Simulation summary

## amorphous HfO₂ surface bearing 6.7 OH groups per nm², reaction [C2H2N3]* + HfCp(NMe2)3 → NMe2* + [C2H2N3]Hf(C5H5)(NMe2)2* (HfCp(NMe2)3 = (cyclopentadienyl)tris(dimethylamido)hafnium) at a full inhibitor layer of 1,2,4-triazole (bound by triazole + OH* → C2H2N3* + H2O; 4.2 per nm²), less one molecule per cell,, slab cell with a surface area of 1.19 nm²
HSE06-D3(BJ)//r²SCAN+rVV10 results
remark: not checked against measurements; an unconfirmed saddle; one patch of a glass that a learned potential made
E_TS relative to the separated reactants: 0.31 eV
surface reaction barrier starting from the adsorbed state: 1.44 eV